Computed values

PBEsol on rescaled r2SCAN geometries predicts that a suspended (111)-oriented film, 1.18 nm in thickness, of molybdenum (Mo) (No. 229) (13-atomic-layer slab, ordered H adsorption on the top side at a coverage of 5.8 × 10¹⁴ atoms/cm², conduction along [101̄] at 300 K) (remark: not checked against measurements) has a Sharvin conductance per unit width of 7.29 G₀/nm, a conductance per unit cross-section in the ballistic limit of 0.481 ×10¹⁵ S/m², a (G_bal/A)/(G_bal/A)_bulk of 0.389, a conductivity normalised by its bulk value at the same constant τ of 0.123 and a ballistic conductance normalised by that of the bare film for the same transport direction of 0.945. PBEsol + non-self-consistent spin-orbit coupling on rescaled r2SCAN geometries gives a free-standing 1.8 nm thick (100) film of HfN (Fm-3m) (8 atomic layers, 300 K, current along [001]) (remark: not checked against measurements) a ballistic conductance per width G/W at -0.2 eV relative to the Fermi level of 20.7 G₀/nm, a ballistic conductance per width G/W at -0.1 eV relative to the Fermi level of 20.6 G₀/nm, a ballistic conductance per width G/W at +0.1 eV relative to the Fermi level of 20.8 G₀/nm and a ballistic conductance per width G/W at +0.2 eV relative to the Fermi level of 21.2 G₀/nm. r²SCAN gives a suspended (010)-oriented film, 2.25 nm in thickness, of titanium disilicide (TiSi₂) (No. 63) (16-atomic-layer slab, both surfaces Si-terminated, unrelaxed spacing of 1.99 Å to the subsurface Ti layer, T = 300 K, transport along [001]) (remark: not checked against measurements) a Sharvin conductance per unit width of 13.7 G₀/nm, a conductance per unit cross-section in the ballistic limit of 0.470 ×10¹⁵ S/m², a (G_bal/A)/(G_bal/A)_bulk of 1.25 and a conductivity normalised by its bulk value at the same constant τ of 1.16. RPBE on rescaled r2SCAN geometries gives a suspended (101̄0)-oriented film, 0.51 nm in thickness, of titanium (Ti) (No. 194) (conduction along [0001] at 300 K, 4 layers of atoms, each face ending in Ti and cut 0.85 Å above the layer beneath) (remark: not checked against measurements; a lower magnetic state may have been missed; functionals differ widely on its moments) a ballistic conductance per width G/W at -0.2 eV relative to the Fermi level of 6.87 G₀/nm, a ballistic conductance per width G/W at -0.1 eV relative to the Fermi level of 6.53 G₀/nm, a ballistic conductance per width G/W at +0.1 eV relative to the Fermi level of 5.93 G₀/nm and a ballistic conductance per width G/W at +0.2 eV relative to the Fermi level of 5.34 G₀/nm. PBEsol on rescaled r2SCAN geometries gives a free-standing 0.64 nm thick (110) film of Nb3Al (Pm-3n) (7 atomic layers, both faces Nb-terminated and cut 0.92 Å above the next Al layer, 300 K, current along [001]) (remark: not checked against measurements) a Sharvin conductance per unit width of 3.89 G₀/nm, a conductance per unit cross-section in the ballistic limit of 0.472 ×10¹⁵ S/m², a (G_bal/A)/(G_bal/A)_bulk of 0.488 and a conductivity normalised by its bulk value at the same constant τ of 0.512. RPBE on rescaled r2SCAN geometries predicts that a suspended (111)-oriented film, 1.09 nm in thickness, of Al₂Sc (No. 227) (9-atomic-layer slab, both surfaces Al-terminated, unrelaxed spacing of 1.64 Å to the subsurface Sc layer, T = 300 K, transport along [101̄]) (remark: not checked against measurements) has a ballistic conductance per width G/W at -0.2 eV relative to the Fermi level of 8.49 G₀/nm, a ballistic conductance per width G/W at -0.1 eV relative to the Fermi level of 7.54 G₀/nm, a ballistic conductance per width G/W at +0.1 eV relative to the Fermi level of 6.42 G₀/nm and a ballistic conductance per width G/W at +0.2 eV relative to the Fermi level of 4.91 G₀/nm. PBEsol + non-self-consistent spin-orbit coupling on rescaled r2SCAN geometries predicts that a suspended (010)-oriented film, 3.16 nm in thickness, of hafnium disilicide (HfSi₂) (No. 63) (21-atomic-layer slab, both surfaces Si-terminated, unrelaxed spacing of 2.10 Å to the subsurface Hf layer, T = 300 K, transport along [001]) (remark: not checked against measurements) has a Sharvin conductance per unit width of 15.6 G₀/nm, a conductance per unit cross-section in the ballistic limit of 0.384 ×10¹⁵ S/m², a (G_bal/A)/(G_bal/A)_bulk of 0.923 and a conductivity normalised by its bulk value at the same constant τ of 0.863. PBEsol on rescaled r2SCAN geometries predicts that a suspended (110)-oriented film, 1.12 nm in thickness, of tungsten (W) (No. 229) (5-atomic-layer slab, ordered N adsorption on the top side at a coverage of 7 × 10¹⁴ atoms/cm², conduction along [001] at 300 K) (remark: not checked against measurements) has a ballistic conductance per width G/W at -0.2 eV relative to the Fermi level of 12.5 G₀/nm, a ballistic conductance per width G/W at -0.1 eV relative to the Fermi level of 12.8 G₀/nm, a ballistic conductance per width G/W at +0.1 eV relative to the Fermi level of 11.4 G₀/nm and a ballistic conductance per width G/W at +0.2 eV relative to the Fermi level of 11.7 G₀/nm. PBEsol on rescaled r2SCAN geometries gives a suspended (0001)-oriented film, 2.4 nm in thickness, of tantalum disilicide (TaSi₂) (No. 180) (11-layer slab at 300 K, current in the [101̄0] direction) (remark: not checked against measurements) a ballistic conductance per width G/W at -0.2 eV relative to the Fermi level of 11.3 G₀/nm, a ballistic conductance per width G/W at -0.1 eV relative to the Fermi level of 12.2 G₀/nm, a ballistic conductance per width G/W at +0.1 eV relative to the Fermi level of 12.2 G₀/nm and a ballistic conductance per width G/W at +0.2 eV relative to the Fermi level of 12.2 G₀/nm. r²SCAN gives a suspended (001)-oriented film, 1.08 nm in thickness, of zirconium trialuminide (Al₃Zr) (No. 139) (D0₂₃, 7 layers, double-sided Al termination with the cleavage plane 2.14 Å above the next Al/Zr layer, 300 K, conduction along [110]) (remark: not checked against measurements) a ballistic conductance per width G/W at -0.2 eV relative to the Fermi level of 8.02 G₀/nm, a ballistic conductance per width G/W at -0.1 eV relative to the Fermi level of 8.23 G₀/nm, a ballistic conductance per width G/W at +0.1 eV relative to the Fermi level of 7.28 G₀/nm and a ballistic conductance per width G/W at +0.2 eV relative to the Fermi level of 7.47 G₀/nm. PBEsol + non-self-consistent spin-orbit coupling on rescaled r2SCAN geometries gives a suspended (112)-oriented film, 0.66 nm in thickness, of niobium phosphide (NbP) (No. 109) (6-atomic-layer slab with inequivalent surfaces, ordered Cl overlayer adsorbed on the Nb-terminated top at a coverage of 3.4 atoms nm⁻², current in the [111̄] direction at 300 K) (remark: not checked against measurements; functionals differ widely on its moments) a Sharvin conductance per unit width of 2.31 G₀/nm, a conductance per unit cross-section in the ballistic limit of 0.275 ×10¹⁵ S/m², a (G_bal/A)/(G_bal/A)_bulk of 7.81, a conductivity normalised by its bulk value at the same constant τ of 4.57 and a ballistic conductance normalised by that of the bare film for the same transport direction of 0.740. RPBE on rescaled r2SCAN geometries gives a suspended (111)-oriented film, 3.12 nm in thickness, of purple plague (AuAl₂) (No. 225) (27-atomic-layer slab, both surfaces Al-terminated, unrelaxed spacing of 0.87 Å to the subsurface Au layer, T = 300 K, transport along [12̄1]) (remark: not checked against measurements) a Sharvin conductance per unit width of 24.9 G₀/nm, a conductance per unit cross-section in the ballistic limit of 0.608 ×10¹⁵ S/m², a (G_bal/A)/(G_bal/A)_bulk of 0.836 and a conductivity normalised by its bulk value at the same constant τ of 0.616.